| formula | symmetry | system | functional | maximum displacement of a host atom from its unrelaxed position [Å] |
|---|---|---|---|---|
| Y6Au5Sn | Cmmm | neutral native Y interstitial, simulation box of 36 atoms | r2SCAN | 1.376 |